DFT results

ZnO(0001) (wurtzite, hydroxylated, 5.6 bridging OH/nm²), surface Zn atom (bonded to 3 O, and to S of the adsorbate; 1.1 Å below the adsorbate-free surface's top heavy atom) beside reacted EtSH (split into C2H5S (on Zn) and H (on O)), coverage 0.92 per nm²
functional: HSE06 ΔSCF on r2SCAN+rVV10 geometries
remark: its lab check passed, but had no case like this; the slab has an unscreened polarization field; the slab's own field lowers the top's lines by roughly 0.2 eV against the substrate's; other products may be lower
core-level Zn 2p3/2 binding-energy shift (relative to the substrate's own line): 0.46 eV

bare amorphous InGaZnO4 substrate, surface Zn atom (bonded to 4 O; 1.8 Å below the adsorbate-free surface's top heavy atom) beside intact adsorbed RuCp2, coverage 0.86 per nm²
functional: HSE06 ΔSCF on r2SCAN+rVV10 geometries
remark: its lab check passed, but had no case like this; one small patch, and a learned potential made the glass; a bond of the surface opens
core-level Zn 2p3/2 binding-energy shift (relative to the substrate's own line): 0.29 eV